Calculated properties

| crystal | space group | theory | result |
|---|---|---|---|
| RuOF2 | P21/c | HSE06 | computed E_gap 2.03 eV |
| YbNi2B2C | I4/mmm | r2SCAN | interband part of Im ε(ω) at a photon energy of 3 eV 12; interband part of Im ε(ω) at a photon energy of 5 eV 4.9 |